Computed values

crystal & case & theory & remark & solution energy (taking up fluorite CeO2 and giving off rutile TiO2) [eV per Ce] \\
\hline
freestanding rutile-type TiO$_2$ (P42/mnm) nanosheet with (110) faces and a thickness of 6 cation layers & 1 Ce_Ti in a bare 2×1 cell of 38 Å², dopants in the innermost layers & one-shot HSE06 on r2SCAN+rVV10 orbitals and geometries & not checked against measurements & 1.911 \\